Simulation summary

TiN(001)/m-HfO₂(010)/TiN(001) stack with 3.7 extra O atoms per nm², Ti atom (bonded to 2 O at 1.91 to 2.51 Å and 5 N at 2.11 to 2.40 Å; bonded to the added O; 0.3 Å outside the electrode's outer plane) at interstitial O (2.0 Å into the monoclinic HfO2(010) from the electrode's outer plane) in a stack / r²SCAN ΔSCF (remark: atoms' shifts narrowly missed their lab check; one small model of the interface; includes a wider rearrangement of the stack) / core-level Ti 2p binding-energy shift (relative to the same atom without the defect) 0.43 eV